Relaxed structures from a DFT study of the etch step CH3F(g) → CH3 (on 1 O) + F (on 2 Zr) (CH3F breaking its C-F bond) on bare monoclinic ZrO2(001)

They can include metastable forms, forms that only their symmetry keeps from distorting, and reference structures, such as a clean host or a free molecule. Many lattices were held, and may come from another functional. Learned potentials proposed many of the starting structures, and made any amorphous part.

A slab (1 C, 1 F, 3 H, 64 O and 32 Zr atoms), relaxed in r2SCAN+rVV10 with the first 24 atoms held:
101
Lattice="10.2553 0 0 0 10.4642 0 0 0 25" pbc="T T F"
O 4.068 3.734 6
O 9.196 3.734 6
O 4.068 8.966 6
O 9.196 8.966 6
O 1.314 1.067 6.239
O 6.441 1.067 6.239
O 1.314 6.299 6.239
O 6.441 6.299 6.239
Zr 2.827 5.001 6.896
Zr 7.954 5.001 6.896
Zr 2.827 10.233 6.896
Zr 7.954 10.233 6.896
Zr 0.121 2.426 7.085
Zr 5.249 2.426 7.085
Zr 0.121 7.658 7.085
Zr 5.249 7.658 7.085
O 1.55 3.726 7.686
O 6.678 3.726 7.686
O 1.55 8.959 7.686
O 6.678 8.959 7.686
O 3.697 1.302 7.989
O 8.825 1.302 7.989
O 3.697 6.534 7.989
O 8.825 6.534 7.989
O 3.951 3.992 8.614
O 9.079 3.993 8.614
O 3.951 9.226 8.612
O 9.082 9.225 8.611
O 0.929 1.584 8.972
O 6.054 1.588 8.974
O 0.929 6.817 8.971
O 6.056 6.819 8.973
Zr 2.487 2.844 9.508
Zr 7.616 2.844 9.505
Zr 2.488 8.076 9.504
Zr 7.619 8.076 9.504
Zr 4.805 0.241 9.813
Zr 9.935 0.238 9.813
Zr 4.808 5.47 9.812
Zr 9.932 5.474 9.813
O 1.224 4.187 10.344
O 6.356 4.186 10.345
O 1.222 9.413 10.349
O 6.36 9.428 10.334
O 3.264 1.332 10.74
O 8.396 1.336 10.737
O 3.268 6.565 10.732
O 8.394 6.567 10.734
O 3.606 3.898 11.25
O 8.736 3.904 11.25
O 3.61 9.134 11.242
O 8.744 9.138 11.243
O 0.524 1.054 11.65
O 0.523 6.29 11.647
O 5.647 6.275 11.649
O 5.645 1.049 11.654
Zr 2.071 5.002 12.171
Zr 7.199 4.999 12.175
Zr 2.075 10.232 12.173
Zr 7.199 10.23 12.167
Zr 4.386 2.392 12.492
Zr 9.516 2.397 12.479
Zr 4.39 7.627 12.475
Zr 9.532 7.642 12.486
O 0.799 3.676 13.024
O 5.937 3.662 13.023
O 0.826 8.904 13.044
O 5.96 8.871 12.993
O 2.919 1.237 13.387
O 8.038 1.259 13.373
O 2.926 6.481 13.366
O 8.063 6.486 13.37
O 3.173 3.935 13.976
O 8.299 3.944 13.991
O 3.195 9.165 13.982
O 8.315 9.173 13.962
O 0.187 1.523 14.307
O 5.306 1.526 14.324
O 0.21 6.773 14.318
O 5.316 6.76 14.31
Zr 1.608 2.839 14.897
Zr 6.744 2.821 14.902
Zr 6.77 8.049 14.878
Zr 1.64 8.074 14.934
Zr 4.027 0.233 15.112
Zr 9.149 0.249 15.076
Zr 4.043 5.462 15.075
Zr 9.18 5.482 15.078
O 5.63 9.443 15.707
O 0.414 4.179 15.767
O 5.553 4.178 15.758
O 0.358 9.397 15.766
O 7.929 1.524 15.996
O 2.81 1.583 15.993
O 2.762 6.67 15.983
O 7.943 6.74 15.989
F 2.975 9.369 16.776
H 2.344 0.423 17.97
H 1.373 9.369 18.026
C 2.368 9.802 18.019
H 3.018 9.412 18.798

A slab (1 C, 1 F, 3 H, 64 O and 32 Zr atoms), relaxed in r2SCAN+rVV10 with the first 24 atoms held:
101
Lattice="10.2553 0 0 0 10.4642 0 0 0 25" pbc="T T F"
O 4.068 3.734 6
O 9.196 3.734 6
O 4.068 8.966 6
O 9.196 8.966 6
O 1.314 1.067 6.239
O 6.441 1.067 6.239
O 1.314 6.299 6.239
O 6.441 6.299 6.239
Zr 2.827 5.001 6.896
Zr 7.954 5.001 6.896
Zr 2.827 10.233 6.896
Zr 7.954 10.233 6.896
Zr 0.121 2.426 7.085
Zr 5.249 2.426 7.085
Zr 0.121 7.658 7.085
Zr 5.249 7.658 7.085
O 1.55 3.726 7.686
O 6.678 3.726 7.686
O 1.55 8.959 7.686
O 6.678 8.959 7.686
O 3.697 1.302 7.989
O 8.825 1.302 7.989
O 3.697 6.534 7.989
O 8.825 6.534 7.989
O 3.951 3.988 8.614
O 9.08 3.998 8.615
O 3.956 9.228 8.591
O 9.086 9.223 8.609
O 0.927 1.584 8.982
O 6.052 1.593 8.976
O 0.927 6.815 8.973
O 6.054 6.818 8.974
Zr 2.486 2.847 9.512
Zr 7.619 2.842 9.502
Zr 2.499 8.069 9.49
Zr 7.627 8.068 9.501
Zr 4.8 0.239 9.804
Zr 9.935 0.23 9.821
Zr 4.818 5.458 9.814
Zr 9.925 5.481 9.82
O 1.22 4.195 10.349
O 6.378 9.445 10.309
O 6.361 4.175 10.351
O 1.215 9.39 10.357
O 3.253 1.323 10.744
O 8.392 1.331 10.741
O 3.267 6.552 10.733
O 8.383 6.557 10.731
O 3.595 3.885 11.248
O 8.738 3.9 11.249
O 3.625 9.124 11.172
O 8.762 9.134 11.24
O 5.647 6.255 11.64
O 0.51 1.039 11.668
O 5.626 1.036 11.665
O 0.521 6.305 11.667
Zr 7.199 10.222 12.14
Zr 2.067 5.003 12.165
Zr 7.209 5.008 12.179
Zr 2.094 10.213 12.155
Zr 4.392 7.637 12.439
Zr 4.36 2.372 12.512
Zr 9.515 2.402 12.478
Zr 9.569 7.681 12.528
O 6 8.819 12.925
O 0.791 3.677 13.013
O 5.891 3.696 13.032
O 0.846 8.943 13.124
O 2.872 1.22 13.396
O 7.995 1.281 13.377
O 2.876 6.538 13.374
O 8.091 6.506 13.366
O 3.295 9.134 13.809
O 3.162 3.932 13.945
O 8.303 9.201 13.936
O 8.275 3.965 13.978
O 0.126 1.546 14.345
O 5.246 1.546 14.349
O 5.317 6.744 14.275
O 0.229 6.818 14.386
Zr 6.771 8.039 14.845
Zr 1.587 2.843 14.909
Zr 6.699 2.834 14.879
Zr 1.876 7.951 14.886
Zr 4.122 5.378 15.047
Zr 3.952 0.185 15.135
Zr 9.01 0.331 15.053
Zr 9.184 5.502 15.081
O 5.653 9.457 15.639
O 0.385 4.189 15.765
O 5.567 4.177 15.81
O 0.19 9.378 15.823
O 2.776 1.615 15.976
O 7.84 1.568 16.013
O 2.807 6.519 15.969
O 7.935 6.758 15.985
F 2.793 9.258 16.291
C 0.127 9.586 17.236
H 9.539 10.265 17.495
H 1.046 10.044 17.61
H 10.182 8.647 17.762

A slab (1 C, 1 F, 3 H, 64 O and 32 Zr atoms), relaxed in r2SCAN+rVV10 with the first 24 atoms held:
101
Lattice="10.2553 0 0 0 10.4642 0 0 0 25" pbc="T T F"
O 4.068 3.734 6
O 9.196 3.734 6
O 4.068 8.966 6
O 9.196 8.966 6
O 1.314 1.067 6.239
O 6.441 1.067 6.239
O 1.314 6.299 6.239
O 6.441 6.299 6.239
Zr 2.827 5.001 6.896
Zr 7.954 5.001 6.896
Zr 2.827 10.233 6.896
Zr 7.954 10.233 6.896
Zr 0.121 2.426 7.085
Zr 5.249 2.426 7.085
Zr 0.121 7.658 7.085
Zr 5.249 7.658 7.085
O 1.55 3.726 7.686
O 6.678 3.726 7.686
O 1.55 8.959 7.686
O 6.678 8.959 7.686
O 3.697 1.302 7.989
O 8.825 1.302 7.989
O 3.697 6.534 7.989
O 8.825 6.534 7.989
O 3.951 3.993 8.612
O 9.082 3.991 8.609
O 3.952 9.223 8.612
O 9.08 9.225 8.612
O 0.929 1.584 8.968
O 6.057 1.586 8.97
O 0.93 6.816 8.97
O 6.055 6.82 8.971
Zr 2.489 2.842 9.505
Zr 7.62 2.841 9.503
Zr 2.489 8.075 9.507
Zr 7.617 8.075 9.504
Zr 4.81 0.236 9.811
Zr 9.935 0.241 9.813
Zr 4.807 5.472 9.813
Zr 9.936 5.469 9.812
O 1.224 4.18 10.349
O 6.362 4.193 10.334
O 1.227 9.419 10.342
O 6.359 9.419 10.343
O 3.272 1.332 10.732
O 8.398 1.335 10.734
O 3.266 6.564 10.74
O 8.399 6.567 10.735
O 3.612 3.901 11.246
O 8.747 3.904 11.242
O 3.61 9.129 11.248
O 8.739 9.135 11.248
O 5.652 1.043 11.647
O 0.529 1.059 11.647
O 0.525 6.284 11.648
O 5.648 6.279 11.652
Zr 2.077 4.998 12.174
Zr 7.201 4.995 12.165
Zr 2.075 10.232 12.17
Zr 7.203 10.231 12.174
Zr 4.394 2.393 12.477
Zr 9.536 2.409 12.486
Zr 4.388 7.622 12.491
Zr 9.52 7.629 12.479
O 5.964 3.637 12.995
O 0.833 3.669 13.046
O 0.809 8.901 13.02
O 5.942 8.892 13.02
O 2.931 1.245 13.368
O 8.068 1.253 13.369
O 2.923 6.467 13.387
O 8.044 6.486 13.371
O 3.201 3.928 13.989
O 8.322 3.937 13.961
O 3.18 9.163 13.974
O 8.305 9.175 13.991
O 0.215 1.54 14.319
O 5.321 1.525 14.311
O 0.191 6.753 14.308
O 5.311 6.755 14.32
Zr 1.644 2.841 14.939
Zr 6.779 2.811 14.879
Zr 1.621 8.061 14.897
Zr 6.746 8.053 14.9
Zr 4.045 0.228 15.074
Zr 9.189 0.245 15.079
Zr 4.037 5.459 15.114
Zr 9.149 5.482 15.074
O 5.648 4.212 15.71
O 0.369 4.173 15.767
O 0.426 9.408 15.761
O 5.553 9.405 15.757
O 2.768 1.437 15.985
O 7.952 1.503 15.989
O 2.82 6.805 15.992
O 7.93 6.755 15.995
F 3.01 4.136 16.802
H 1.397 4.931 17.744
C 2.394 4.606 18.023
H 3.016 5.42 18.383
H 2.392 3.743 18.684

A slab (1 C, 1 F, 3 H, 64 O and 32 Zr atoms), relaxed in r2SCAN+rVV10 with the first 24 atoms held:
101
Lattice="10.2553 0 0 0 10.4642 0 0 0 25" pbc="T T F"
O 4.068 3.734 6
O 9.196 3.734 6
O 4.068 8.966 6
O 9.196 8.966 6
O 1.314 1.067 6.239
O 6.441 1.067 6.239
O 1.314 6.299 6.239
O 6.441 6.299 6.239
Zr 2.827 5.001 6.896
Zr 7.954 5.001 6.896
Zr 2.827 10.233 6.896
Zr 7.954 10.233 6.896
Zr 0.121 2.426 7.085
Zr 5.249 2.426 7.085
Zr 0.121 7.658 7.085
Zr 5.249 7.658 7.085
O 1.55 3.726 7.686
O 6.678 3.726 7.686
O 1.55 8.959 7.686
O 6.678 8.959 7.686
O 3.697 1.302 7.989
O 8.825 1.302 7.989
O 3.697 6.534 7.989
O 8.825 6.534 7.989
O 3.951 3.993 8.612
O 9.081 3.992 8.61
O 3.952 9.224 8.612
O 9.079 9.225 8.613
O 0.929 1.585 8.969
O 6.056 1.586 8.971
O 0.93 6.816 8.971
O 6.055 6.82 8.971
Zr 2.489 2.843 9.505
Zr 7.619 2.843 9.505
Zr 2.489 8.076 9.507
Zr 7.616 8.076 9.505
Zr 4.809 0.238 9.811
Zr 9.933 0.241 9.812
Zr 4.806 5.472 9.812
Zr 9.935 5.47 9.812
O 1.224 4.181 10.347
O 6.36 4.193 10.336
O 1.225 9.419 10.342
O 6.357 9.42 10.344
O 3.27 1.332 10.732
O 8.397 1.335 10.734
O 3.265 6.564 10.74
O 8.397 6.567 10.735
O 3.611 3.901 11.244
O 8.745 3.905 11.244
O 3.608 9.129 11.246
O 8.735 9.136 11.249
O 5.65 1.046 11.647
O 0.527 1.057 11.646
O 0.523 6.283 11.649
O 5.647 6.282 11.65
Zr 2.076 4.998 12.174
Zr 7.201 4.999 12.168
Zr 2.073 10.233 12.169
Zr 7.199 10.231 12.176
Zr 4.393 2.396 12.477
Zr 9.535 2.408 12.485
Zr 4.386 7.622 12.49
Zr 9.518 7.629 12.478
O 5.958 3.645 13
O 0.833 3.663 13.04
O 0.805 8.904 13.02
O 5.937 8.893 13.022
O 2.931 1.246 13.368
O 8.064 1.256 13.37
O 2.92 6.469 13.385
O 8.043 6.49 13.373
O 3.193 3.936 13.988
O 8.318 3.943 13.964
O 3.175 9.163 13.969
O 8.3 9.178 13.992
O 0.211 1.54 14.321
O 5.322 1.526 14.309
O 5.312 6.747 14.321
O 0.188 6.757 14.308
Zr 1.639 2.846 14.937
Zr 6.777 2.815 14.875
Zr 6.746 8.049 14.901
Zr 1.613 8.068 14.899
Zr 4.048 0.223 15.065
Zr 9.181 0.249 15.081
Zr 4.023 5.471 15.118
Zr 9.155 5.482 15.081
O 0.371 4.169 15.749
O 5.634 4.197 15.733
O 0.417 9.418 15.762
O 5.552 9.407 15.757
O 2.783 1.436 15.994
O 7.939 1.51 15.991
O 2.823 6.823 15.982
O 7.925 6.755 15.996
F 3.011 4.123 16.804
H 4.679 3.582 17.832
C 3.604 3.563 18
H 3.21 2.554 18.072
H 3.284 4.217 18.808

A slab (1 C, 1 F, 3 H, 64 O and 32 Zr atoms), relaxed in r2SCAN+rVV10 with the first 24 atoms held:
101
Lattice="10.2553 0 0 0 10.4642 0 0 0 25" pbc="T T F"
O 4.068 3.734 6
O 9.196 3.734 6
O 4.068 8.966 6
O 9.196 8.966 6
O 1.314 1.067 6.239
O 6.441 1.067 6.239
O 1.314 6.299 6.239
O 6.441 6.299 6.239
Zr 2.827 5.001 6.896
Zr 7.954 5.001 6.896
Zr 2.827 10.233 6.896
Zr 7.954 10.233 6.896
Zr 0.121 2.426 7.085
Zr 5.249 2.426 7.085
Zr 0.121 7.658 7.085
Zr 5.249 7.658 7.085
O 1.55 3.726 7.686
O 6.678 3.726 7.686
O 1.55 8.959 7.686
O 6.678 8.959 7.686
O 3.697 1.302 7.989
O 8.825 1.302 7.989
O 3.697 6.534 7.989
O 8.825 6.534 7.989
O 3.949 3.99 8.613
O 9.077 3.993 8.615
O 3.948 9.224 8.619
O 9.081 9.225 8.614
O 0.93 1.586 8.969
O 6.057 1.585 8.967
O 0.929 6.82 8.968
O 6.06 6.815 8.965
Zr 2.483 2.848 9.509
Zr 7.613 2.845 9.506
Zr 2.481 8.081 9.513
Zr 7.616 8.077 9.504
Zr 4.807 0.243 9.81
Zr 9.939 0.24 9.815
Zr 4.805 5.473 9.805
Zr 9.931 5.477 9.811
O 1.222 4.191 10.345
O 6.346 4.18 10.348
O 6.357 9.423 10.337
O 1.231 9.427 10.353
O 3.27 1.339 10.738
O 8.401 1.34 10.736
O 3.274 6.573 10.733
O 8.401 6.575 10.733
O 8.743 9.144 11.25
O 3.602 3.908 11.252
O 8.727 3.909 11.253
O 3.611 9.145 11.269
O 0.529 1.062 11.644
O 5.654 1.055 11.638
O 0.533 6.3 11.637
O 5.655 6.285 11.631
Zr 2.066 5.007 12.176
Zr 7.188 4.997 12.18
Zr 7.196 10.23 12.171
Zr 2.084 10.253 12.195
Zr 4.392 2.395 12.476
Zr 9.51 2.394 12.476
Zr 4.402 7.625 12.473
Zr 9.531 7.638 12.48
O 0.793 3.681 13.017
O 5.933 3.664 13.037
O 0.839 8.898 13.027
O 5.972 8.862 13
O 8.043 1.246 13.374
O 2.924 1.278 13.385
O 2.927 6.499 13.372
O 8.067 6.477 13.364
O 8.293 3.929 14.003
O 3.165 3.953 13.99
O 8.328 9.161 13.989
O 3.194 9.213 14.05
O 0.188 1.513 14.284
O 5.331 1.498 14.282
O 5.344 6.713 14.279
O 0.21 6.759 14.3
Zr 1.611 2.821 14.887
Zr 6.749 2.802 14.913
Zr 6.778 8.016 14.88
Zr 1.641 8.067 14.905
Zr 9.179 0.236 15.087
Zr 4.044 5.474 15.081
Zr 9.191 5.463 15.074
Zr 4.078 0.271 15.168
O 5.584 9.344 15.72
O 5.53 4.146 15.778
O 0.427 4.174 15.763
O 0.43 9.409 15.761
O 2.723 1.514 15.992
O 7.957 1.52 15.991
O 2.816 6.74 15.991
O 7.947 6.705 15.989
F 5.166 1.165 17.133
H 4.87 3.039 17.852
C 4.677 2.017 18.174
H 3.614 1.819 18.274
H 5.245 1.75 19.063
